Computed values

DFT (PBEsol) run on 2-atom niobium cluster on the (110) surface of molybdenum, minimum-energy configuration found, non-reacted with the surface (remark: the same calculation in r2SCAN+rVV10 missed its lab check; the program warned about an electronic state) finished: binding energy per atom relative to free atoms (positive = bound) = 7.15 eV
DFT (PBEsol) run on Nb_6 on ML 1T-HfS2, minimum-energy configuration found, non-reacted with the surface (remark: the same calculation in r2SCAN+rVV10 missed its lab check; rests on an intact structure that is metastable against reacting with the surface; the program warned about an electronic state) finished: binding energy per atom relative to free atoms (positive = bound) = 6.11 eV
r²SCAN+rVV10 run on Pd4 on S-deficient monolayer MoS2 (freestanding, one S vacancy per 16 top S sites), minimum-energy configuration found, non-reacted with the surface (remark: this method missed its lab check; the flat form isn't level) finished: binding energy per atom relative to free atoms (positive = bound) = 3.35 eV
rev-vdW-DF2 run on a 2-atom Mn cluster on bare InP(110), lowest form found, unreacted with the surface (remark: the same calculation in r2SCAN+rVV10 missed its lab check; an atom lies within the surface; a much lower form may have been missed; rests on an intact structure that is metastable against reacting with the surface; the heaped form may be barely stable, or a saddle) finished: binding energy per atom relative to free atoms (positive = bound) = 2.71 eV
rev-vdW-DF2 run on 2-atom platinum nucleus on the surface of monolayer MoTe2, minimum-energy configuration found, non-reacted with the surface (remark: the same calculation in r2SCAN+rVV10 missed its lab check; the program warned about an electronic state) finished: binding energy per atom relative to free atoms (positive = bound) = 3.50 eV
rev-vdW-DF2 run on a 3-atom Sn cluster on bare wurtzite ZnO(10-10), lowest form found, unreacted with the surface (remark: the same calculation in r2SCAN+rVV10 missed its lab check; the program warned about an electronic state) finished: binding energy per atom relative to free atoms (positive = bound) = 3.20 eV
DFT (PBEsol) run on a 4-atom Sn cluster on bare GaAs(110), lowest form found, unreacted with the surface (remark: the same calculation in r2SCAN+rVV10 missed its lab check; the program warned about an electronic state; the flat form isn't level) finished: binding energy per atom relative to free atoms (positive = bound) = 3.22 eV
rev-vdW-DF2 run on a 6-atom Nb cluster on monolayer WS2, lowest form found, unreacted with the surface (remark: the same calculation in r2SCAN+rVV10 missed its lab check; the program warned about an electronic state) finished: binding energy per atom relative to free atoms (positive = bound) = 5.13 eV
DFT (PBEsol) run on clean α-Al2O3(0001) surface with an adsorbed Nb_5 cluster, minimum-energy configuration found, non-reacted with the surface (remark: the same calculation in r2SCAN+rVV10 missed its lab check; the program warned about an electronic state; the flat form isn't level) finished: binding energy per atom relative to free atoms (positive = bound) = 5.67 eV
DFT (PBEsol) run on 3-atom niobium cluster on the (111) surface of rhodium, minimum-energy configuration found, non-reacted with the surface (remark: the same calculation in r2SCAN+rVV10 missed its lab check; the program warned about an electronic state) finished: binding energy per atom relative to free atoms (positive = bound) = 7.44 eV
r²SCAN+rVV10 run on In5 supported on trimethylsilylated α-cristobalite SiO2(101) with OSiMe3 and OH surface densities of 2.4 and 2.4 nm⁻², respectively, minimum-energy configuration found, non-reacted with the surface (remark: this method missed its lab check; may include a change of the surface itself; an atom lies within the surface; rests on an intact structure that is metastable against reacting with the surface) finished: binding energy per atom relative to free atoms (positive = bound) = 1.57 eV, dissociation energy into adsorbed 3-atom and 2-atom clusters = 2.11 eV
HSE06+D3(BJ)//r²SCAN+rVV10 run on a 2-atom Ni cluster on Si(111), with one H on each top Si atom, lowest form found, including any reaction with the surface (remark: the same calculation in r2SCAN+rVV10 missed its lab check; an atom lies within the surface; the lowest form lies wholly beneath the top layer; it reacts with the surface, and a lower structure may well be missing) finished: binding energy per atom relative to free atoms (positive = bound) = 3.19 eV
rev-vdW-DF2 run on a 5-atom Sb cluster on monolayer 1T-PtSe2, lowest form found, unreacted with the surface (remark: the same calculation in r2SCAN+rVV10 missed its lab check) finished: binding energy per atom relative to free atoms (positive = bound) = 2.49 eV, dissociation energy into adsorbed 3-atom and 2-atom clusters = 1.85 eV
rev-vdW-DF2 run on a 3-atom Nb cluster on hydroxylated monoclinic HfO2(-111), with 2.3 terminal OH and 2.3 bridging OH per nm², lowest form found, unreacted with the surface (remark: the same calculation in r2SCAN+rVV10 missed its lab check; may include a change of the surface itself; rests on an intact structure that is metastable against reacting with the surface; the program warned about an electronic state) finished: binding energy per atom relative to free atoms (positive = bound) = 4.65 eV